{"formula": "W₂MoO₉", "sg": "Cmmm", "case": "(001) plane strained biaxially by +0.5%", "xc": "GGA-PBE", "energy relative to the unstrained cell [meV/atom]": 0.866, "mean in-plane stress, positive in tension [GPa]": 2.155}
{"formula": "Ni₂SeO", "sg": "P4/mmm", "case": "pressurized to 5 GPa", "xc": "WC", "remark": "doubtful", "net moment [μB/atom]": 0.13}
{"formula": "TiTaTe₄", "sg": "P3̄m1", "xc": "DFT-LDA", "density of states within about 0.2 eV of the Fermi level [states/eV per atom]": 0.592}
{"formula": "tin(II) fluoride (SnF₂)", "sg": "P4₂/mnm", "xc": "DFT-LDA", "energy relative to the P41212 structure [meV/atom]": 112.9}